According to ωB97M-V/SMD//B3LYP-D4 with no outer waters and a literature proton hydration energy, the aqueous equilibrium [MoOF(OH)3(H2O)]⁻ ⇌ [MoOF(OH)4]²⁻ + H⁺ (remark: this method missed its lab check; the method's mean absolute error on like measurements is 4.1 log units) has a dissociation constant (pKa, 25 °C) of 14.5 and a standard Gibbs free energy of reaction at 25 °C of 82.5 kJ/mol.